tetragonal TaGe2 (I4/mmm, No. 139), lattice fixed to that of MoGe2; DFT-PBEsol; in-plane ρ_0 × λ (⊥ c) 11.91 10⁻¹⁶ Ω m²; ρλ along the c-axis 16.97 10⁻¹⁶ Ω m²